Simulation summary

Task: estimate the r2SCAN result for the (110) facet of AuBiCa2 (Fm-3m, cubic) (5.3 Å thin film).
Answer: VBM depth below vacuum 3.32 eV

Task: estimate the r2SCAN+rVV10 result for Cu12NbTi2 (I4/m, tetragonal) (remark: doubtful: it includes the strain energy of another functional's geometry).
Answer: excess enthalpy over a mechanical mixture of I4/m NbCu4 and I4/m TiCu4 5.783 meV/atom

Task: estimate the MACE-MPA-0 (machine-learned potential) result for C2MnPtV4 (Immm, orthorhombic).
Answer: E_form -0.41 eV/atom

Task: estimate the PBEsol result for Ag2BaGeS3Se (Cm, monoclinic) (remark: doubtful: the cell and its end members may not have kept one structure).
Answer: excess enthalpy over a mechanical mixture of I-42m BaAg2GeS4 and I-42m BaAg2GeSe4 4.436 meV/atom

Q: What does r2SCAN give for S substituting for O (4-fold site) in La2Ni2O5 (C2/c) (1 in 20)?
A: The total spin magnetic moment of the cell is 8 μB and the maximum local spin moment is 1.593 μB.

Task: estimate the revTPSS result for a silicon-for-oxygen substitution (SiO) in O6Ru2Sr (P-31m, trigonal) (5.56% Si substitution) (remark: doubtful: the moment doesn't fit the electron count, so bands are partly filled on this k-mesh).
Answer: total spin magnetic moment of the cell 5.824 μB and maximum local spin moment 1.323 μB

Task: estimate the HSE06 result for a neutral As vacancy (site 4 of 6) in In6GaNAs6 (P1) (42-atom cell, from the pure elements) (remark: doubtful: it includes the strain energy of another functional's geometry).
Answer: E_form 2.50 eV

Q: What does mBEEF give for MnTa5 (Cmmm, orthorhombic)?
A: The DOS within ~0.4 eV of EF is 0.955 states/eV per atom.